{"formula": "Sc2CuIn3", "sg": "P3m1", "xc": "DFT-HSE06", "remark": "without LO-TO splitting", "ω_max(Γ) [cm^-1]": 228}